DFT results

HfGe2 (Cmcm)
functional: PBEsol
bulk modulus: 125 GPa

Y2HfCu6 (P6/mmm)
functional: PET-OMat-S (machine-learned potential)
bulk modulus: 89 GPa

Cs2MgClI3 (Immm)
functional: PBEsol
bulk modulus: 16 GPa

PtAg3 (P63/mmc), initially P63/mmc
functional: PBEsol
bulk modulus: 130 GPa

Au5NiBi (P4/mmm)
functional: PET-OMat-S (machine-learned potential)
bulk modulus: 99 GPa

Lu6NiIn2 (P-62m)
functional: PET-OMat-S (machine-learned potential)
bulk modulus: 55 GPa

Ga3BN2P2 (P3m1)
functional: SevenNet-l3i5 (machine-learned potential)
bulk modulus: 92 GPa

Ca2Ir2Al7Cd (P2/m)
functional: PET-MAD-S 1.6 (machine-learned potential)
bulk modulus: 78 GPa

MgCo2Cd (P4/mmm)
functional: PBEsol
remark: not the ground state
bulk modulus: 115 GPa

Sc3Ag2 (I4/mmm)
functional: PET-OMat-S (machine-learned potential)
bulk modulus: 67 GPa

Be2Si2P3Sb (C2), on the lattice of Be2Si2P3As
functional: PET-OMAD-S (machine-learned potential)
bulk modulus: 106 GPa

V5CuSi2 (P-4m2)
functional: PET-OMat-S (machine-learned potential)
bulk modulus: 168 GPa

Sc2PdSi2 (C2/m)
functional: PET-OMAD-S (machine-learned potential)
bulk modulus: 114 GPa

HgGaSbSe (R3m)
functional: PBEsol
bulk modulus: 51 GPa

Ti2VAu (P4/mmm)
functional: HSE06
bulk modulus: 158 GPa

Y2CoNi4Si3 (P-4m2)
functional: PET-OMat-S (machine-learned potential)
bulk modulus: 136 GPa